First-principles data

Compound; System; Functional; Remark; Isotropic ⁶⁹Ga hyperfine coupling a [MHz]; Axial ⁶⁹Ga hyperfine coupling b (A∥ = a + 2b) [MHz]
gallium nitride; iron dopant on a gallium site next to a nitrogen monovacancy (FeGa–VN), charge +3, spin 5/2, about C3v symmetry, nucleus: Ga with 4 N at 1.93 to 1.97 Å, 3.29 Å from the atom with the most spin, mean of 6 alike; PBEsol on HSE06 geometries; the isotropic part lacks core polarization; 14.5; 1.57